Computed values

Crystal & Space group & Method & Unscreened Drude plasma frequency ħω_p [eV] & Lowest unscreened intraband plasma energy over electric-field directions [eV] & Energy of the lowest-lying plasmon [eV] & Plasmonic quality factor −ε1/ε2 at 633 nm & Total solar absorptance of an opaque surface [%] & Light transmittance τv of a 10 nm layer [%] \\
\hline
AsMgPd3 & No. 12 & DFT-r2SCAN & 4.18 & 3.25 & 14.83 & 0.39 & 37 & 25 \\
Au2InLa8 & No. 12 & DFT-r2SCAN & 2.28 & 1.81 & 10.78 & 0.48 & 34 & 23 \\
CaMg15 & No. 187 & DFT-r2SCAN & 5.33 & 4.49 & 10.67 & 3.3 & 11 & 29 \\
AlCu5 & No. 189 & DFT-r2SCAN & 8.05 & 7.63 & 13.95 & 2.1 & 22 & 37 \\